Calculated properties

transition-state theory on r2SCAN+rVV10 run on fluorinated (-111) surface of monoclinic HfO₂ with 18.3 F atoms per nm², ligand transfer F* + Ga(CH3)3 → CH3* + GaF(CH3)2, which hands CH3 to a top Hf atom (originally bonded to 5 F and 3 O), simulation cell with a 1.31 nm² cross-section parallel to the surface (remark: this method missed its lab check on barriers; a lower path may exist; the products lie above the transition state; the starting site has a lower form; the surface is metastable, as it has a lower form) finished: log10 of the rate of passing over the activation barrier in s⁻¹ per available site, gas reactant at 1 Torr, 150 °C = -2.6, log10 of the rate of passing over the activation barrier in s⁻¹ per available site, gas reactant at 1 Torr, 250 °C = -2.3, log10 of the rate of passing over the activation barrier in s⁻¹ per available site, gas reactant at 1 Torr, 350 °C = -2.0, common logarithm of the elementary-step rate constant in s⁻¹ at 150 °C, referenced to the adsorbed state = 3.1, common logarithm of the elementary-step rate constant in s⁻¹ at 250 °C, referenced to the adsorbed state = 4.6, common logarithm of the elementary-step rate constant in s⁻¹ at 350 °C, referenced to the adsorbed state = 5.6
transition-state theory on rev-vdW-DF2//r2SCAN+rVV10 run on clean Si(001)-(2×1), reaction SiH4(g) → SiH3* + H* (dissociative adsorption; SiH3 goes to the Ge atom and H to the Si atom) at the two atoms of one dimer (bare Si and bare Ge), cell cross-section 2.36 nm² parallel to the surface (remark: r2SCAN+rVV10 missed its lab check on barriers) finished: log10 of the gas-surface reaction rate in s⁻¹ per free site at a reactant gas pressure of 1 Torr and 400 °C = 2.3, log10 of the gas-surface reaction rate in s⁻¹ per free site at a reactant gas pressure of 1 Torr and 600 °C = 2.5, log10 of the gas-surface reaction rate in s⁻¹ per free site at a reactant gas pressure of 1 Torr and 800 °C = 2.7, log10 of the gas-surface reaction rate in s⁻¹ per free site at a reactant gas pressure of 1 Torr and 1000 °C = 2.8, log k (base 10, s⁻¹) referenced to the adsorbed state, T = 400 °C = 9.2, log k (base 10, s⁻¹) referenced to the adsorbed state, T = 600 °C = 9.9
transition-state theory on RPBE//r2SCAN+rVV10 run on bare (001) face of tetragonal-phase SrTiO₃, terminated by a TiO₂ plane, etch step CF4(g) → CF2 (on 1 O) + 2 F (each on 1 Ti) (CF4 breaking its C-F bond), simulation cell with a 1.21 nm² cross-section parallel to the surface (remark: not checked against measurements) finished: log10 of the rate of passing over the activation barrier in s⁻¹ per available site, gas reactant at 1 Torr, 25 °C = -42.7, log10 of the rate of passing over the activation barrier in s⁻¹ per available site, gas reactant at 1 Torr, 250 °C = -23.7, log10 of the rate of passing over the activation barrier in s⁻¹ per available site, gas reactant at 1 Torr, 600 °C = -13.3
transition-state theory on RPBE//r2SCAN+rVV10 run on uncovered Pd(111) surface, etch step SF6(g) → F (on 1 Pd) + F (on 3 Pd) + SF4 (on 1 Pd), where the SF4 is held only through its F, with no bond from its S to the surface (SF6 breaking its S-F bond), simulation cell with a 1.05 nm² cross-section parallel to the surface (remark: not checked against measurements; its electronic state is in doubt) finished: log10 of the rate of passing over the activation barrier in s⁻¹ per available site, gas reactant at 1 Torr, 25 °C = -12.5, log10 of the rate of passing over the activation barrier in s⁻¹ per available site, gas reactant at 1 Torr, 250 °C = -5.1, log10 of the rate of passing over the activation barrier in s⁻¹ per available site, gas reactant at 1 Torr, 600 °C = -0.9
transition-state theory on r2SCAN+rVV10 run on Si(100)(2×1) with two Cl atoms per dimer (one on each Si), etch step (*Si)2(*SiCl)CCl + HCl(g) → (*Si)(*SiCl)CHCl + *SiCl (HCl breaking the C-Si back bond; C in place of the reacting Si atom), computational cell spanning 1.18 nm² in the surface plane (remark: this method missed its lab check on barriers; a higher saddle may lie on the way) finished: log₁₀[r(1 Torr, 25 °C)/s⁻¹] for reaction from the gas phase (r per free site) = -26.2, log₁₀[r(1 Torr, 250 °C)/s⁻¹] for reaction from the gas phase (r per free site) = -13.8, log₁₀[r(1 Torr, 600 °C)/s⁻¹] for reaction from the gas phase (r per free site) = -7.1, decadic logarithm of the barrier-crossing rate constant in s⁻¹ from the adsorbed state at 25 °C = -20.2, decadic logarithm of the barrier-crossing rate constant in s⁻¹ from the adsorbed state at 250 °C = -6.9
transition-state theory on HSE06-D3(BJ)//r2SCAN+rVV10 run on OH-terminated α-cristobalite SiO₂(101), 4.9 single SiOH/nm², reaction O-Sn(NMe2)3* + H → O-Sn(NMe2)2* + HNMe2 (ligand's removal by a hydrogen atom; following O-H* + Sn(NMe2)4 → O-Sn(NMe2)3* + HNMe2; the grafted Sn is bonded to one O of the surface), cell cross-section 1.63 nm² parallel to the surface (remark: not checked against measurements; a barrierless path may exist; a lower path may exist) finished: log10 of the gas-surface reaction rate in s⁻¹ per free site at a reactant gas pressure of 1 Torr and 200 °C = 3.8, log10 of the gas-surface reaction rate in s⁻¹ per free site at a reactant gas pressure of 1 Torr and 300 °C = 4.0, log10 of the gas-surface reaction rate in s⁻¹ per free site at a reactant gas pressure of 1 Torr and 400 °C = 4.1
transition-state theory on RPBE//r2SCAN+rVV10 run on beta-Si₃N₄ (0001) surface, 6.0 NH₂/nm² + 6.0 NH/nm², reaction N-H* + MoF6 → N-MoF5* + HF (first ligand exchange), cell cross-section 1.50 nm² parallel to the surface (remark: r2SCAN+rVV10 missed its lab check on barriers; a lower path may exist) finished: log10 of the gas-surface reaction rate in s⁻¹ per free site at a reactant gas pressure of 1 Torr and 100 °C = -15.2, log10 of the gas-surface reaction rate in s⁻¹ per free site at a reactant gas pressure of 1 Torr and 200 °C = -11.9, log10 of the gas-surface reaction rate in s⁻¹ per free site at a reactant gas pressure of 1 Torr and 300 °C = -9.7, log10 of the gas-surface reaction rate in s⁻¹ per free site at a reactant gas pressure of 1 Torr and 400 °C = -8.1
transition-state theory on rev-vdW-DF2//r2SCAN+rVV10 run on otherwise H-covered 4H-SiC(0001), reaction SiCl2(g) + CH3* → CH2(SiHCl2)* (insertion in a surface bond) at a surface Si atom, a neighbouring Si bears H, 0.98 nm² cell (remark: not checked against measurements) finished: log10 of the gas-surface reaction rate in s⁻¹ per free site at a reactant gas pressure of 1 Torr and 1100 °C = -4.2, log10 of the gas-surface reaction rate in s⁻¹ per free site at a reactant gas pressure of 1 Torr and 1350 °C = -3.2, log10 of the gas-surface reaction rate in s⁻¹ per free site at a reactant gas pressure of 1 Torr and 1600 °C = -2.4
transition-state theory on ωB97M-V//r2SCAN+rVV10 run on pristine α-MoO₃(010), ligand transfer O* + COCl2 → O-COCl* + Cl*, which hands Cl to a top Mo atom (originally bonded to 6 O), simulation cell with a 1.29 nm² cross-section parallel to the surface (remark: not checked against measurements; the slab may be too thin) finished: log10 of the rate of passing over the activation barrier in s⁻¹ per available site, gas reactant at 1 Torr, 150 °C = -20.2, log10 of the rate of passing over the activation barrier in s⁻¹ per available site, gas reactant at 1 Torr, 250 °C = -16.1, log10 of the rate of passing over the activation barrier in s⁻¹ per available site, gas reactant at 1 Torr, 350 °C = -13.3, common logarithm of the elementary-step rate constant in s⁻¹ at 150 °C, referenced to the adsorbed state = -12.6, common logarithm of the elementary-step rate constant in s⁻¹ at 250 °C, referenced to the adsorbed state = -7.9, common logarithm of the elementary-step rate constant in s⁻¹ at 350 °C, referenced to the adsorbed state = -4.7
transition-state theory on ωB97M-V//r2SCAN+rVV10 run on Ge(111) with a full layer of Cl, one on each top Ge atom, etch step (*Ge)3GeCl + HCl(g) → (*Ge)2GeCl2 + *GeH (HCl breaking the Ge-Ge back bond), simulation cell with a 1.25 nm² cross-section parallel to the surface (remark: r2SCAN+rVV10 missed its lab check on barriers) finished: log10 of the rate of passing over the activation barrier in s⁻¹ per available site, gas reactant at 1 Torr, 25 °C = -42.3, log10 of the rate of passing over the activation barrier in s⁻¹ per available site, gas reactant at 1 Torr, 250 °C = -23.1, log10 of the rate of passing over the activation barrier in s⁻¹ per available site, gas reactant at 1 Torr, 600 °C = -12.7, common logarithm of the elementary-step rate constant in s⁻¹ at 25 °C, referenced to the adsorbed state = -35.9
transition-state theory on HSE06-D3(BJ)//r2SCAN+rVV10 run on clean 2×1 surface of pseudomorphic Si₀.₇₅Ge₀.₂₅(001) with the Si in-plane lattice parameter (in-plane strain −1.0%), reaction SiH2Cl2(g) → SiHCl2* + H* (dissociative adsorption) at the two atoms of one dimer (bare Si and bare Si), cell cross-section 2.36 nm² parallel to the surface (remark: r2SCAN+rVV10 missed its lab check on barriers; one random arrangement of the alloy) finished: log10 of the gas-surface reaction rate in s⁻¹ per free site at a reactant gas pressure of 1 Torr and 400 °C = 2.7, log10 of the gas-surface reaction rate in s⁻¹ per free site at a reactant gas pressure of 1 Torr and 600 °C = 2.5, log10 of the gas-surface reaction rate in s⁻¹ per free site at a reactant gas pressure of 1 Torr and 800 °C = 2.4, log10 of the gas-surface reaction rate in s⁻¹ per free site at a reactant gas pressure of 1 Torr and 1000 °C = 2.4, log k (base 10, s⁻¹) referenced to the adsorbed state, T = 400 °C = 9.6, log k (base 10, s⁻¹) referenced to the adsorbed state, T = 600 °C = 10.2
transition-state theory on HSE06-D3(BJ)//r2SCAN+rVV10 run on OH-terminated β-Ga₂O₃(010) with 5.8 terminal OH/nm² plus 5.8 bridging OH/nm², reaction O-GaMe2* + O → O-GaMe(CH2)* + OH (hydrogen abstraction by a radical; following O-H* + GaMe3 → O-GaMe2* + CH4; the grafted Ga is bonded to one O and one OH of the surface), cell cross-section 1.37 nm² parallel to the surface (remark: not checked against measurements; a spin crossing wasn't calculated) finished: log10 of the gas-surface reaction rate in s⁻¹ per free site at a reactant gas pressure of 1 Torr and 300 °C = 5.0, log10 of the gas-surface reaction rate in s⁻¹ per free site at a reactant gas pressure of 1 Torr and 400 °C = 4.9, log k (base 10, s⁻¹) referenced to the adsorbed state, T = 100 °C = 10.3, log k (base 10, s⁻¹) referenced to the adsorbed state, T = 200 °C = 10.7, log k (base 10, s⁻¹) referenced to the adsorbed state, T = 300 °C = 11.0, log k (base 10, s⁻¹) referenced to the adsorbed state, T = 400 °C = 11.2